Computed values

Task: estimate the vdW-DF3-opt1 result for the (100) YOs$_{2}$Si$_{2}$ surface (space group I4/mmm) (8.2-Å-thick slab).
Answer: work function 4.7 eV

Q: What does DFT-PBEsol give for a (11-20)-cut slab of Ti$_{2}$SnN (~8 Å thick, indexed on the ordered crystal's axes, outermost Sn replaced by Ge)?
A: The work function is 3.6 eV.

Task: estimate the DFT-HSE06 result for the (110) MgZrCo$_{2}$ surface (space group Fm-3m) (6.5-Å-thick slab).
Answer: work function 3.9 eV

Task: estimate the DFT-HSE06 result for the (100) TiPd$_{2}$Au$_{4}$ surface (space group C2/m) (4.5-Å-thick slab).
Answer: work function 4.9 eV